First-principles data

PET-MAD (a learned potential) predicts that a Σ17(530) grain boundary in Mo with O in hole 3 has a grain boundary segregation energy per defect of -2.22 eV, a specific grain-boundary energy of 0.56 J/m² and a grain boundary excess volume of 0.349 Å. HSE06 (VASP, on a learned potential's structure, coarse mesh) predicts that the Ru (10-13) grain boundary with substitutional C at the loose site has a grain boundary segregation energy per defect of 1.29 eV and a specific grain-boundary energy of 1.97 J/m². r2SCAN gives the Ru (10-12) grain boundary with O at interstitial site 1 a grain boundary segregation energy per defect of -2.07 eV, a specific grain-boundary energy of -0.93 J/m², a grain boundary excess volume of 0.511 Å and an area-specific resistance (ASR) of 0.749 fΩ m². r2SCAN (our DFT code, on a learned potential's structure, mesh ang: 32) gives a Σ = 13 (510) boundary in molybdenum with two atoms missing (one from the expanded site, one from the compressed site) a grain boundary segregation energy per defect of -3.05 eV and a specific grain-boundary energy of 2.009 J/m². PET-MAD (a learned potential) gives a Σ13(320) Cu grain boundary with S at interstitial site 1 and S substituted at the loose site a grain boundary segregation energy per defect of -0.74 eV and a grain boundary excess volume of 1.78 Å. PET-MAD (a learned potential) gives a (20-21) grain boundary in Ru with S for its tight atom a grain boundary segregation energy per defect of -0.16 eV, a specific grain-boundary energy of 0.72 J/m² and a grain boundary excess volume of 0.584 Å. r2SCAN (our DFT code, on a learned potential's structure, mesh ang: 32) predicts that a Σ3(111) CSL boundary in Mo hosting sulfur in interstitial void no. 2 has a grain boundary segregation energy per defect of -2.29 eV and a specific grain-boundary energy of -0.0400 J/m². PET-MAD (a learned potential, grain ang: 18, relaxed ang: 12) gives a Σ9(221) coincidence-site-lattice boundary in copper hosting carbon in interstitial cavity no. 3 a grain boundary segregation energy per defect of -0.3 eV and a grain boundary excess volume of 0.390 Å. r2SCAN (our DFT code, on a learned potential's structure, grain ang: 15, mesh ang: 45, relaxed ang: 11) predicts that a Σ13(134) grain boundary in W with H in hole 2 has a grain boundary segregation energy per defect of -0.96 eV and a specific grain-boundary energy of 1.96 J/m².